{"formula": "Sr3WO6", "sg": "R-3", "case": "interstitial H", "xc": "r2SCAN with HSE06 band edges", "zero phonon line (hole capture at charge 0) [eV]": 3.63, "relaxation energy (hole capture at charge 0) [eV]": 0.99, "mean phonon energy (hole capture at charge 0) [meV]": 76, "lower bound on the Huang Rhys factor (hole capture at charge 0)": 12.9, "classical barrier to nonradiative capture (hole capture at charge 0) [eV]": 1.77, "emission peak if radiative (hole capture at charge 0) [eV]": 2.64}